a Ge dangling bond with three Ge back-bonds in the near-interface region of Ge(001) covered by GeO2 (0.9 Å into the Ge from interface 1, total charge -1, reaction: Ge-H + H in a bond of the channel → bare Ge + H2) was studied in HSE06 hybrid DFT (remark: one path at one site in one model; the bonds that change differ from those named; not checked against measurements), where its energy of the initial state relative to the neutral dangling bond alone, H2 in the gas and an electron at the conduction edge of Ge equals 0.60 eV, its energy of the transition state relative to the neutral dangling bond alone, H2 in the gas and an electron at the conduction edge of Ge equals 1.16 eV and its energy of the final state relative to the neutral dangling bond alone, H2 in the gas and an electron at the conduction edge of Ge equals -0.51 eV.